Computed values

rMS-RPBEl run on In2Sc3Ga2As7 [I4mm] finished: density of electronic states g(E) within roughly 0.4 eV on either side of the Fermi level = 0.357 states/eV per atom
SOGGA run on Ru4Rh2NiAl7 [C2/m], at 3 GPa finished: density of electronic states g(E) within roughly 0.4 eV on either side of the Fermi level = 0.336 states/eV per atom
vdW-DF-cx run on Sc4SbS2 [Cmcm, orthorhombic] finished: density of electronic states g(E) within roughly 0.4 eV on either side of the Fermi level = 0.606 states/eV per atom
HSE run on Sn4Zn4Te3Se5 [Cm, monoclinic] finished: density of electronic states g(E) within roughly 0.4 eV on either side of the Fermi level = 0.124 states/eV per atom
r²SCAN run on intermetallic MnRh2Cd4 [P4/mmm, tetragonal] finished: density of electronic states g(E) within roughly 0.4 eV on either side of the Fermi level = 0.444 states/eV per atom, maximum local spin moment = 4.277 Bohr magnetons
r²SCAN run on intermetallic MnCo2Al [Pm-3m, cubic] (remark: doubtful: the average over energy may be far from the value at the Fermi level itself, and can even change the other way) finished: density of electronic states g(E) within roughly 0.4 eV on either side of the Fermi level = 0.812 states/eV per atom
r²SCAN run on intermetallic SrPdFeBi2 [F222, orthorhombic] finished: density of electronic states g(E) within roughly 0.4 eV on either side of the Fermi level = 0.503 states/eV per atom, maximum local spin moment = 2.892 Bohr magnetons
r²SCAN run on V8O15 (vanadium oxide) [P-1, triclinic] finished: density of electronic states g(E) within roughly 0.4 eV on either side of the Fermi level = 0.401 states/eV per atom, spin polarization ratio near the Fermi energy = 99.81 %, maximum local spin moment = 1.202 Bohr magnetons
PBEsol+SOC run on intermetallic Nb3Co2Rh [Cm, monoclinic] finished: density of electronic states g(E) within roughly 0.4 eV on either side of the Fermi level = 1.086 states/eV per atom
r²SCAN run on intermetallic Cu12Zn3Sn [P4/mmm, tetragonal], at 16 GPa finished: density of electronic states g(E) within roughly 0.4 eV on either side of the Fermi level = 0.252 states/eV per atom
HSE run on BiSb3Te6 [C2/c, monoclinic] finished: density of electronic states g(E) within roughly 0.4 eV on either side of the Fermi level = 0.507 states/eV per atom
AM05 run on intermetallic TiWAl10 [P312, trigonal] finished: density of electronic states g(E) within roughly 0.4 eV on either side of the Fermi level = 0.505 states/eV per atom, maximum local spin moment = 0.000 Bohr magnetons